First-principles data

* Cl|Si1Ge2Si1|H at +3% strain with 19×10¹² electrons per cm²: r²SCAN ΔEg (Stark) -24 meV, gate bias 1.11 V, CET 1.74 nm